a-InGaZnO4 (cooling rate 270 K/ps), O atom (bonded to 2 Ga and 2 Zn; 2.38 Å from the defect) at an O vacancy holding two H (charge 0; as two H on metals; the missing O was bonded to 2 In and 2 Zn; nearest metals Zn at 1.8 Å, Zn at 2.0 Å, In at 2.2 Å, Ga at 3.4 Å and Ga at 3.5 Å)
functional: LAK on r²SCAN geometries
remark: such values missed their lab check; a learned potential made the glass; includes a lasting rearrangement of the glass
NQCC C_Q for ¹⁷O: 3.77 MHz